{"formula": "RuNi4Al5", "sg": "C2/m", "case": "(100) surface, 17.8 Å film", "xc": "DFT (PBEsol)", "computed E_gap [eV]": 0.0}